Calculated properties

We ran PBEsol on Au4Br5Cs4I7 (No. 35) and found that its formation energy is -0.96 eV per atom.

We ran BEEF-vdW on CaMn2NP (No. 63) (remark: doubtful: it includes the strain energy of another functional's geometry) and found that its formation energy is -0.75 eV per atom.

When Gd replacing Ta in alpha-tantalum hemicarbide (No. 164) (site fraction 1/18) is calculated with PBEsol, the lattice constant a is 3.116 Å, the lattice constant c is 4.953 Å, the mean distance from the doped site to its 3 nearest neighbours is 2.342 Å and the change in volume per atom is 2.057 %.

We ran r2SCAN on the (100) facet of Si4W3 (No. 139) (6.3-Å-thick slab) and found that its work function is 4.54 eV.

We ran r2SCAN on S replacing N (next to 6 Hf) in Hf2N4TiZr (No. 156) (site fraction 1/16) and found that its lattice constant a is 3.136 Å, its lattice constant c is 10.87 Å, its mean distance from the doped site to its 6 nearest neighbours is 2.422 Å and its change in volume per atom is 3.155 %.

When BaSSe2 (No. 113) is calculated with SCAN+rVV10, the theoretical widest gap near the Fermi level is 1.350 eV and the theoretical gap between filled and empty levels is 1.350 eV.

We ran r²SCAN+D3(BJ) on neutral antisite vanadium on the Mo sublattice (site 2 of 3) in Mo3S5Se3V (No. 156) (36 atoms/cell) and found that its density of states within about 0.4 eV of the Fermi level is 0.180 states/eV per atom, its spin polarisation near the Fermi level is -19.05 %, its net spin moment of the cell is 3.011 μB and its largest spin moment on one atom is 0.978 μB.

When the (001) facet of AsTi2 (No. 62) (16.3-Å-thick slab) is calculated with r²SCAN+SOC, the density of states within about 0.2 eV of the Fermi level is 0.852 states/eV per atom.

When the (110) facet of Al4CuNi2Pt (No. 99) (6.2-Å-thick slab) is calculated with r2SCAN, the mean distance to the nearest neighbour is 2.491 Å, the distance between the film's outermost nuclei is 4.470 Å and the shortest distance between two atoms is 2.374 Å.

We ran PBEsol on a neutral Y vacancy defect in CuSe7SiY3 (No. 173) (24-atom simulation cell, with respect to the elemental phases) and found that its formation energy is 7.03 eV.

When the (001) surface of TaNb2O6 (P42/mnm) (4.4 Å film) is calculated with HSE06, the work function is 2.79 eV.

We ran PBEsol+D3(BJ) on CsK3Na4Se2Te2 (I4mm) (remark: doubtful: it includes the strain energy of another functional's geometry) and found that its formation energy is -1.16 eV per atom.

We ran PBEsol on NiTl6 (P4/mmm) and found that its theoretical band gap is 0.00 eV.

We ran PBEsol on the (10-10) surface of Y4Zn3Al (R-3m) (4.3 Å film) and found that its work function is 3.28 eV.

We ran vdW-DF-cx on Ba replacing Sr in strontium metasilicate (SrSiO3) (No. 221) (site fraction 1/8) and found that its substitution energy is 1.14 eV.

When the (100) facet of cobalt monogermanide (CoGe) (No. 62) (5.4-Å-thick slab) is calculated with PBEsol+SOC (remark: doubtful: it includes the strain energy of another functional's geometry), the surface energy is 2.55 J/m².

When a free-standing 2D crystal of CdI2-type silicon disulfide (No. 164) (2L) is calculated with rMS-RPBEl, the electron affinity is 4.63 eV.

When the (100) surface of Sr2IrCuO6 (I4/m) (5.3 Å film) is calculated with PBEsol+SOC (remark: not the ground state; doubtful: it includes the strain energy of another functional's geometry), the surface energy is 0.95 J/m².

When Sb replacing Se (site 6 of 7) in GeSSe7Sn3 (No. 8) (site fraction 1/21) is calculated with MACE-MPA-0+D3(BJ) (machine-learned potential), the substitution energy is 1.11 eV.

When the (001) surface of ReSeTe (F-43m) (10.2 Å film) is calculated with PBEsol, the surface energy is 0.63 J/m².

When Hg substituting for In in MgSc2In (P4/mmm) (1 in 8) is calculated with r²SCAN+SOC (remark: doubtful: the average over energy may be far from the value at the Fermi level itself, and can even change the other way), the density of states within about 0.4 eV of the Fermi level is 0.788 states/eV per atom.

When H replacing O (site 1 of 3) in alpha-lanthanum metaborate (site fraction 1/36) is calculated with PBEsol, the substitution energy is 6.69 eV.

When Cl2CsFHg (No. 11) is calculated with PBEsol, the shear modulus (Hill average) is 5.81 GPa, the Young's modulus (Hill average) is 15.36 GPa, the Poisson's ratio (Hill average) is 0.323, the longitudinal speed of sound in a polycrystal is 2.088 km/s and the transverse speed of sound in a polycrystal is 1.068 km/s.

We ran r²SCAN+SOC on the (001) facet of CuRbTe3 (No. 15) (11.5-Å-thick slab) and found that its density of states within about 0.2 eV of the Fermi level is 0.441 states/eV per atom.

When CoCrP2 (No. 11) is calculated with HSE06, the bulk modulus is 223 GPa.

When a neutral Zn vacancy defect (site 1 of 2) in Mg3S5SeZn3 (No. 8) (36 atoms/cell) is calculated with HSE06, the mean outward shift of the defect site's first shell of neighbours is -0.262 Å and the largest shift of a host atom is 0.941 Å.

When AgAl2Cu2Pt3 (No. 47) is calculated with SOGGA, the density of states within about 0.4 eV of the Fermi level is 0.245 states/eV per atom.

We ran r²SCAN+SOC on Ga replacing Al (site 4 of 4) in Al9Hf2Sc (No. 123) (site fraction 1/36) and found that its density of states within about 0.4 eV of the Fermi level is 0.346 states/eV per atom.

We ran r2SCAN on NbO12Sc6 (No. 148) and found that its lattice constant a is 9.282 Å and its lattice constant c is 8.732 Å.

When a free-standing 2D crystal of AgCNO (No. 11) (2L) is calculated with HISS, the theoretical band gap is 4.66 eV.

When Ga replacing Ge in LiNbO3-type zinc metagermanate (site fraction 1/8) is calculated with AM05, the theoretical widest gap near the Fermi level is 1.971 eV and the theoretical gap between filled and empty levels is 0.000 eV.

When a neutral In vacancy defect in InNiSc2 (No. 123) (32 atoms/cell) is calculated with r2SCAN, the density of states within about 0.4 eV of the Fermi level is 0.644 states/eV per atom.